According to DFT-r2SCAN, an O atom (bonded to 2 In and 1 Ga; 3.30 Å from the defect) at an O vacancy (charge 0; the missing O was bonded to 3 In and 1 Ga; nearest metals In at 1.7 Å, In at 2.2 Å, Ga at 2.2 Å, In at 2.3 Å and Ga at 3.5 Å) in amorphous InGaZnO$_4$ (a-InGaZnO$_4$) (remark: not checked against measurements; a learned potential made the glass; it may ionize in a larger cell; with the core hole its sign may differ) has a ΔE$_B$(O 1s, initial state) with respect to the pristine-film O average of -0.30 eV and an initial-state O 1s core-level binding energy shift relative to the same atom in the defect-free structure of -0.15 eV.